| crystal | space group | case | method | remark | result |
|---|---|---|---|---|---|
| MgAs2O6 | P-31m | - | SCAN+rVV10 | doubtful | hole conductivity effective mass (directional harmonic mean) 3.179 m₀ |
| Zn2Sn2SiGeO10 | C2 | - | PBEsol | doubtful | hole conductivity effective mass (directional harmonic mean) 1.452 m₀ |
| InGaSTe | R3m | 2D slab, 2 layers thick | r2SCAN+D3(BJ) | - | hole conductivity effective mass (directional harmonic mean) 2.863 m₀ |
| Al2BP2As | I-4m2 | - | r2SCAN+D4+SOC | - | hole conductivity effective mass (directional harmonic mean) 0.301 m₀ |
| InGa2Te2Se | Cm | 2D slab, 1 layer thick | optB88-vdW | - | hole conductivity effective mass (directional harmonic mean) 0.461 m₀ |
| MgZnIn4Si2N8 | Amm2 | - | MS2 | - | hole conductivity effective mass (directional harmonic mean) 1.029 m₀ |
| ZnTa2O6 | C2/m | - | EV93 | doubtful | hole conductivity effective mass (directional harmonic mean) 1.940 m₀ |
| As3SeS2Cl3 | R3 | - | rVV10 | - | hole conductivity effective mass (directional harmonic mean) 0.904 m₀; VRH shear modulus G 16.43 GPa; E_VRH 42.20 GPa; maximum zone-centre vibrational frequency of the computational cell 309.2 cm⁻¹; energy of mixing ΔE_mix (reference states: AsSeCl and AsSCl, both in space group P3m1) 0.521 meV per atom; VRH Poisson's ratio 0.284 |
| MgHgZn2Se4 (magnesium mercury zinc selenide) | I-42m | - | r2SCAN | - | hole conductivity effective mass (directional harmonic mean) 0.311 m₀ |
| Pb2Sn2Se2STe | Amm2 | - | TASK | - | hole conductivity effective mass (directional harmonic mean) 0.167 m₀ |
| BaN3Br | P21/m | - | LDA | doubtful | hole conductivity effective mass (directional harmonic mean) 1.233 m₀ |
| FrRb4H5 | Immm | - | r2SCAN | doubtful | hole conductivity effective mass (directional harmonic mean) 0.879 m₀ |